First-principles data

Task: estimate the revPBE result for Pb₈Cd₂S₅Te₅ (Cm, no. 8) (remark: doubtful: it includes the strain energy of another functional's geometry).
Answer: E_f -0.4 eV/atom

Task: estimate the GGA-PBE result for InGa₃Al₃N₇ (Cm, no. 8) (remark: doubtful: it includes the strain energy of another functional's geometry).
Answer: E_f -0.7 eV/atom